crystal	system	theory	remark	W vacancy migration energy along [-111] [eV]	W vacancy migration energy along [1-12] [eV]
W self-diffusion along the coincidence interface of W(110) with Al-terminated α-Al2O3(0001)	matched at 11:4 surface cells, rotated by 7.1°, Al2O3 strained by 3% and -3.4%	GGA-PBEsol	the same calculation in r2SCAN missed its lab check; an idealized interface; the cell's two interfaces act on each other across the thin layer	2.67	2.67